{"compound": "Y6PS5", "space_group": "C2/m", "method": "r²SCAN", "electrons per atom (filled shells, Y 4d)": 2.1, "electrons per atom (filled shells, P 3p)": 3.9, "band centre from the Fermi level (filled shells, P 3p) [eV]": -3.70, "electrons per atom (filled shells, S 3p)": 4.7, "band centre from the Fermi level (filled shells, S 3p) [eV]": -5.47}
{"compound": "Au4 In1 Pd4", "space_group": "I4/mmm, no. 139", "method": "r²SCAN", "electrons per atom (filled shells, Pd 4d)": 9.4, "band centre from the Fermi level (filled shells, Pd 4d) [eV]": -2.36, "electrons per atom (filled shells, Au 5d)": 9.7, "band centre from the Fermi level (filled shells, Au 5d) [eV]": -4.28, "electrons per atom (filled shells, In 5s)": 1.1, "band centre from the Fermi level (filled shells, In 5s) [eV]": -6.54}
{"compound": "Cu2RuO5", "space_group": "P4mm", "method": "r2SCAN+rVV10", "electrons per atom (filled shells, Cu 3d)": 9.2, "band centre from the valence band top (filled shells, Cu 3d) [eV]": -2.43, "electrons per atom (filled shells, Ru 4d)": 5.5, "band centre from the valence band top (filled shells, Ru 4d) [eV]": -5.06, "electrons per atom (filled shells, O 2p)": 4.8, "band centre from the valence band top (filled shells, O 2p) [eV]": -4.10}
{"compound": "Ca2 Ga4 Pt1 Zn3", "space_group": "P-4m2, no. 115", "method": "r²SCAN", "electrons per atom (filled shells, Pt 5d)": 9.1, "band centre from the Fermi level (filled shells, Pt 5d) [eV]": -3.49, "electrons per atom (filled shells, Zn 3d)": 9.9, "band centre from the Fermi level (filled shells, Zn 3d) [eV]": -7.67, "electrons per atom (filled shells, Ga 4s)": 1.4, "band centre from the Fermi level (filled shells, Ga 4s) [eV]": -6.51}
{"compound": "Gd3 Li4 Pb4", "space_group": "Immm, no. 71", "method": "r²SCAN", "electrons per atom (filled shells, Gd 5d)": 2.1, "band centre from the Fermi level (filled shells, Gd 5d) [eV]": -1.70, "electrons per atom (filled shells, Gd 4f)": 7.0, "band centre from the Fermi level (filled shells, Gd 4f) [eV]": -5.84, "electrons per atom (filled shells, Pb 6s)": 1.5, "band centre from the Fermi level (filled shells, Pb 6s) [eV]": -8.52}
{"compound": "B4 Ir1 La2 Rh4", "space_group": "Fmmm, no. 69", "method": "r²SCAN", "electrons per atom (filled shells, La 5d)": 2.0, "band centre from the Fermi level (filled shells, La 5d) [eV]": -3.45, "electrons per atom (filled shells, La 4f)": 0.2, "band centre from the Fermi level (filled shells, La 4f) [eV]": -2.59, "electrons per atom (filled shells, Rh 4d)": 8.1, "band centre from the Fermi level (filled shells, Rh 4d) [eV]": -3.82}
{"compound": "As2 Cu1 Sc6", "space_group": "P-62m, no. 189", "method": "r²SCAN", "electrons per atom (filled shells, As 4p)": 4.1, "band centre from the Fermi level (filled shells, As 4p) [eV]": -3.70}
{"compound": "Nb7 Zn6", "space_group": "R-3m, no. 166", "method": "r²SCAN", "electrons per atom (filled shells, Nb 4d)": 4.5, "band centre from the Fermi level (filled shells, Nb 4d) [eV]": -1.87, "electrons per atom (filled shells, Zn 3d)": 9.9, "band centre from the Fermi level (filled shells, Zn 3d) [eV]": -7.41}
{"compound": "Mg1 Nb2 O9 Ra3", "space_group": "P-3m1, no. 164", "method": "r²SCAN", "electrons per atom (filled shells, Nb 4d)": 2.6, "band centre from the valence band top (filled shells, Nb 4d) [eV]": -3.08, "electrons per atom (filled shells, O 2p)": 5.1, "band centre from the valence band top (filled shells, O 2p) [eV]": -1.72}
{"compound": "C10H10N4O8U", "space_group": "P-1, no. 2", "method": "r2SCAN+rVV10", "electrons per atom (filled shells, U 6d)": 1.8, "band centre from the valence band top (filled shells, U 6d) [eV]": -3.51, "electrons per atom (filled shells, U 5f)": 2.6, "band centre from the valence band top (filled shells, U 5f) [eV]": -1.88, "electrons per atom (filled shells, C 2p)": 2.5, "band centre from the valence band top (filled shells, C 2p) [eV]": -5.31}
{"compound": "Li3 O8 Pt1 Tl3", "space_group": "R-3m, no. 166", "method": "r²SCAN", "electrons per atom (filled shells, Tl 6s)": 0.9, "band centre from the valence band top (filled shells, Tl 6s) [eV]": -5.48, "electrons per atom (filled shells, Tl 6p)": 0.7, "band centre from the valence band top (filled shells, Tl 6p) [eV]": -3.59, "electrons per atom (filled shells, Pt 5d)": 7.6, "band centre from the valence band top (filled shells, Pt 5d) [eV]": -3.46}
{"compound": "Au1 Zn2 Zr1", "space_group": "F-43m, no. 216", "method": "r²SCAN", "electrons per atom (filled shells, Zr 4d)": 3.7, "band centre from the Fermi level (filled shells, Zr 4d) [eV]": -2.92, "electrons per atom (filled shells, Au 5d)": 9.6, "band centre from the Fermi level (filled shells, Au 5d) [eV]": -5.80, "electrons per atom (filled shells, Zn 3d)": 10, "band centre from the Fermi level (filled shells, Zn 3d) [eV]": -7.97}